Computed values

HfPtNiGa (F-43m); DFT-r2SCAN; E_form -0.73 eV per atom
K6O2Te (P-31m); DFT-HSE06; E_form -1.03 eV per atom
Ag2IrNiCu2Al2 (P-4m2); PET-OMat-S (machine-learned potential); E_form -0.14 eV per atom
ordered Hf2.5Zr0.5C (C2/m); DFT-r2SCAN; E_form -0.50 eV per atom
Ba2Mg3In (R-3m); DFT-HSE06; E_form -0.23 eV per atom
LaCuAlSi2 (I4mm); DFT-r2SCAN; E_form -0.46 eV per atom
Pb6STe5 (P-3m1); optB86b-vdW (remark: doubtful: it includes the strain energy of another functional's geometry); E_form -0.44 eV per atom
Co3RuGeSi3 (R3); DFT-HSE06 (remark: doubtful); E_form -0.47 eV per atom
WTiZr2S8 (C2/m); DFT-r2SCAN; E_form -1.39 eV per atom
Zr2Au3 (P4/nmm); vdW-DF-cx (remark: doubtful: it includes the strain energy of another functional's geometry); E_form -0.60 eV per atom
Fe2Ni3Cu (P4/mmm); MS-PBEl (remark: doubtful: it includes the strain energy of another functional's geometry); E_form -0.04 eV per atom
Pd3PtSn4 (Pm); rMS-RPBEl; E_form -0.59 eV per atom